Simulation summary

LiScAuTl (space group F-43m) | TASK | hole eff. mass (directional harmonic avg.) 0.311 m_0
Mg4Zn3HgAs4 (space group P1) | DFT-r2SCAN | hole eff. mass (directional harmonic avg.) 0.213 m_0
Ba2Al3InO8 (space group P3) | DFT-PBEsol (remark: doubtful) | hole eff. mass (directional harmonic avg.) 2.814 m_0
Ga2AlB2P5 (space group R3m) | vdW-DF-cx | hole eff. mass (directional harmonic avg.) 0.308 m_0
CsKLi2Te2 (space group P4mm) | DFT-PBEsol | hole eff. mass (directional harmonic avg.) 0.716 m_0 | Hill-averaged shear modulus GH 9.35 GPa | E_VRH 23.61 GPa | c11 36.85 GPa | c12 7.52 GPa
Li2TlBiO4 (space group I-42m) | GAM (remark: doubtful: it relaxed to a cell whose proportions differ from the given one's by over 8%) | hole eff. mass (directional harmonic avg.) 1.830 m_0 | Hill-averaged shear modulus GH 14.37 GPa | E_VRH 39.02 GPa | c11 118.2 GPa | c12 49.84 GPa
BaBi2S2O4 (space group C2) | r²SCAN+D3(BJ) | hole eff. mass (directional harmonic avg.) 1.950 m_0
BePbZnCdS4 (space group I-4) | SCAN | hole eff. mass (directional harmonic avg.) 0.525 m_0
ordered CaSe0.25Te0.75 (space group Cmmm) | DFT-PBEsol | hole eff. mass (directional harmonic avg.) 0.330 m_0 | Hill-averaged shear modulus GH 27.34 GPa | E_VRH 67.64 GPa | ν_VRH 0.237 | longitudinal wave speed cL in a polycrystal 4.269 km/s
Sr2C3 (space group Pnnm) | DFT-PBEsol (remark: doubtful) | hole eff. mass (directional harmonic avg.) 1.508 m_0
Tl3SbSe3 (space group R3m) | DFT-r2SCAN (remark: doubtful) | hole eff. mass (directional harmonic avg.) 0.477 m_0
SrHfF6 (space group R-3m) | mTASK (remark: doubtful) | hole eff. mass (directional harmonic avg.) 2.933 m_0
CaAl2Ge2O8 (space group P-3) | DFT-HSE06 (remark: doubtful) | hole eff. mass (directional harmonic avg.) 5.018 m_0
NaFe2IO6 (space group R3) | DFT-r2SCAN | hole eff. mass (directional harmonic avg.) 1.500 m_0 | highest spin magnetic moment among all atomic sites 3.886 μB
Ra3BaO4 (space group Cmmm) | r²SCAN+D4 (remark: doubtful) | hole eff. mass (directional harmonic avg.) 0.909 m_0
Tl2ICl (space group Amm2) | LDA (VWN) | hole eff. mass (directional harmonic avg.) 0.360 m_0